Computed values

[r2SCAN] Ba2Pd6ZnBi intermetallic [C2/m, no. 12]: modulus of the zinc nuclear quadrupole coupling e²Qq/h = 31.9 MHz, highest-frequency Zn NQR line = 9.55 MHz, electric field gradient Vzz at Bi = -21.3 ×10²¹ V/m², (Vxx − Vyy)/Vzz at the Bi site = 0.01, modulus of the bismuth nuclear quadrupole coupling e²Qq/h = 218 MHz, highest-frequency Bi NQR line = 36.3 MHz
[r2SCAN] BaZn(BO3)F [P-6]: modulus of the zinc nuclear quadrupole coupling e²Qq/h = 21.1 MHz, highest-frequency Zn NQR line = 6.34 MHz, electric field gradient Vzz at B = 2.60 ×10²¹ V/m², (Vxx − Vyy)/Vzz at the B site = 0.00, modulus of the boron nuclear quadrupole coupling e²Qq/h = 2.55 MHz, highest-frequency B NQR line = 1.27 MHz
[r2SCAN] NbCoAs2 [Pnma]: modulus of the cobalt nuclear quadrupole coupling e²Qq/h = 12.3 MHz, highest-frequency Co NQR line = 2.58 MHz
[r2SCAN+rVV10] C11H9F3RuS [P-1, no. 2]: modulus of the sulfur nuclear quadrupole coupling e²Qq/h = 48.4 MHz, highest-frequency S NQR line = 25.8 MHz
[r2SCAN] TaZn intermetallic [Cmme, no. 67]: modulus of the zinc nuclear quadrupole coupling e²Qq/h = 9.25 MHz, highest-frequency Zn NQR line = 2.74 MHz
[r2SCAN] Ca2Rh4GeP3 [P-4m2]: modulus of the germanium nuclear quadrupole coupling e²Qq/h = 56.3 MHz, highest-frequency Ge NQR line = 9.38 MHz
[r2SCAN] CaLaPd2P2 (calcium lanthanum palladium phosphide) [P-3m1, no. 164]: modulus of the lanthanum nuclear quadrupole coupling e²Qq/h = 11.3 MHz, highest-frequency La NQR line = 2.42 MHz, electric field gradient Vzz at P = -3.75 ×10²¹ V/m², (Vxx − Vyy)/Vzz at the P site = 0.00
[r2SCAN] ScZrNi2Sn2 intermetallic [R3m, no. 160]: modulus of the zirconium nuclear quadrupole coupling e²Qq/h = 1.40 MHz, highest-frequency Zr NQR line = 0.419 MHz
[r2SCAN] Sc2Mn12GaGe11 (scandium manganese gallium germanide) [P-6m2, no. 187]: modulus of the gallium nuclear quadrupole coupling e²Qq/h = 65.0 MHz, highest-frequency Ga NQR line = 32.5 MHz
[r2SCAN+rVV10] KTiPSe5 [C2/m, no. 12]: modulus of the titanium nuclear quadrupole coupling e²Qq/h = 16.4 MHz, highest-frequency Ti NQR line = 3.46 MHz, electric field gradient Vzz at P = 1.88 ×10²¹ V/m², (Vxx − Vyy)/Vzz at the P site = 0.89
[r2SCAN] TaV2Pt intermetallic [P42/mmc, no. 131]: modulus of the vanadium nuclear quadrupole coupling e²Qq/h = 2.33 MHz, highest-frequency V NQR line = 0.457 MHz
[r2SCAN] MnB (manganese boride) [I41/amd, no. 141]: modulus of the boron nuclear quadrupole coupling e²Qq/h = 0.079 MHz, highest-frequency B NQR line = 0.044 MHz
[r2SCAN+U] CuZnPdF6 (copper zinc palladium fluoride) [C2/c, no. 15]: modulus of the zinc nuclear quadrupole coupling e²Qq/h = 8.38 MHz, highest-frequency Zn NQR line = 2.46 MHz
[r2SCAN] Pd5Zn2In intermetallic [I4/mmm, no. 139]: modulus of the indium nuclear quadrupole coupling e²Qq/h = 22.1 MHz, highest-frequency In NQR line = 3.68 MHz
[r2SCAN+rVV10] GeAs2Se4 [R-3m]: modulus of the arsenic nuclear quadrupole coupling e²Qq/h = 6.79 MHz, highest-frequency As NQR line = 3.39 MHz
[r2SCAN] LaAgIn intermetallic [P-62m, no. 189]: modulus of the indium nuclear quadrupole coupling e²Qq/h = 130 MHz, highest-frequency In NQR line = 21.5 MHz